Calculated properties

Within TASK, interstitial In near the interface of a-SiO2 on a-InGaZnO4 (interface model 2) (distance to interface 1 = 0.6 Å, in a-SiO2, CN(O) = 6 at q = +3, CN(O) = 6 at q = +1) (remark: one site in one model; a metastable level in HSE06; the same calculation in HSE06 missed its lab check) is found to have a transition level above valence band of amorphous InGaZnO4 (+2/+1) of 1.15 eV.